First-principles data

## rhombohedral CrCl₃
r2SCAN+U+rVV10 results
mean Bader charge (Cr): 1.65 e
mean Bader charge (Cl): -0.55 e

## Na₆FeF₈ (Immm)
r2SCAN+U results
mean Bader charge (Na): 0.90 e
mean Bader charge (Fe): 1.55 e
mean Bader charge (F): -0.87 e

## Ti₃V₃N (Fd3̄m)
DFT (r2SCAN) results
mean Bader charge (Ti): 1.12 e
mean Bader charge (V): -0.49 e
mean Bader charge (N): -1.89 e

## Na₆ZnTe₄ (P6₃mc)
r2SCAN+rVV10 results
mean Bader charge (Na): 0.84 e
mean Bader charge (Zn): 0.55 e
mean Bader charge (Te): -1.39 e

## Sr₂Pd₃Sn₂ (C2/m)
DFT (r2SCAN) results
mean Bader charge (Sr): 1.37 e
mean Bader charge (Pd): -0.79 e
mean Bader charge (Sn): -0.18 e

## PtRuO₄ (I4₁md)
DFT (r2SCAN) results
mean Bader charge (Pt): 1.73 e
mean Bader charge (Ru): 1.91 e
mean Bader charge (O): -0.91 e

## Y₃Ir₈Cu (R3m)
DFT (r2SCAN) results
mean Bader charge (Y): 1.78 e
mean Bader charge (Ir): -0.70 e
mean Bader charge (Cu): 0.28 e

## calomel (HgCl)
r2SCAN+rVV10 results
mean Bader charge (Hg): 0.54 e
mean Bader charge (Cl): -0.54 e